Ba2MgAu6Si in R-3m, Pd_Au defect, 1 in every 18 substituted by DFT-PBEsol => D(E) averaged from about 0.4 eV below to about 0.4 eV above EF 0.416 states/eV per atom
SrCo2Ga3 in Cmcm by DFT-HSE06 => D(E) averaged from about 0.4 eV below to about 0.4 eV above EF 0.429 states/eV per atom
Nb2Mo8CuPtAl4 in Cm by HSE12+SOC => D(E) averaged from about 0.4 eV below to about 0.4 eV above EF 0.371 states/eV per atom
Nb4WC2N3 in P3m1, F substituting for C (site 1 of 2), 1 in 8 by HSE03 => D(E) averaged from about 0.4 eV below to about 0.4 eV above EF 0.217 states/eV per atom
B2 RhIn, Cd_Rh defect, 1 in every 16 substituted by DFT-HSE06 => D(E) averaged from about 0.4 eV below to about 0.4 eV above EF 0.424 states/eV per atom
Ti4P3 in I-43d, neutral V_P defect, cell size N_atoms = 28 by DFT-r2SCAN => D(E) averaged from about 0.4 eV below to about 0.4 eV above EF 0.596 states/eV per atom
FeCoAl in P3m1, neutral V_Co defect (14-fold site), cell size N_atoms = 36 by r²SCAN+rVV10 => D(E) averaged from about 0.4 eV below to about 0.4 eV above EF 0.639 states/eV per atom, spin polarisation near the Fermi level -41.55 %, cell spin magnetic moment 39.05 μB, maximum local spin moment 2.853 μB
Ta3Bi2S6 in P63/mcm, neutral He interstitial, 44-atom cell by DFT-r2SCAN => D(E) averaged from about 0.4 eV below to about 0.4 eV above EF 0.355 states/eV per atom